Crystal & Space group & System & Method & Remark & net μ$_{spin}$ per cell [μB] & Largest on-site spin moment [μB] \\
\hline
xenotime-type LuAsO$_4$ & - & point defect $\mathrm{Ge_{As}}$, 1 in 8 & DFT (PBE) & - & 1 & 0.172 \\
Sr2ZnN2 & I4/mmm & Al substituting for Zn, 1 in 5 & DFT (PBE) & - & 0.912 & 0.260 \\
2H-WSSe & - & point defect $\mathrm{Re_{W}}$, 1 in 8 & PBE+D3(BJ) & doubtful & 0.237 & 0.097 \\
InGa2Al3N6 & P3m1 & Zn substituting for Al (site 1 of 3), 1 in 9 & PW91 & doubtful & 0.177 & 0.043 \\